Computed values

crystal	symmetry	method	E_f [eV/atom]
Sc2CrRh5B2	P4/mbm	r²SCAN	-0.77
C11H12N4	C2/c	r²SCAN+rVV10	0.01
La2Cu4InGe3	P-4m2	r²SCAN	-0.54
KPbCeBr6	P-31c	r²SCAN+U	-1.80
Na2Hf(PO4)2	P-3	r²SCAN	-2.78
C4H6N4	C2/c	r²SCAN+rVV10	-0.05
KEu(SO4)2·H2O	P21/c	r²SCAN	-1.91
TaTeCl9	P-1	r²SCAN+rVV10	-1.27
La5Au2Si2	Cmce	r²SCAN	-0.76
La3Rh2Pd2Ge4	Immm	r²SCAN	-0.94
Zr2PdZn	I4/mmm	r²SCAN	-0.39
TiNbPdZn	P4mm	r²SCAN	-0.31
Hg2SeBrCl	C2/m	r²SCAN+rVV10	-0.52
NbSe2S	P2_1/m	r²SCAN+rVV10	-0.84
Sc6AlSi2	Immm	r²SCAN	-0.58
Ce2TaMoN6	P2_1/c	r²SCAN	-1.30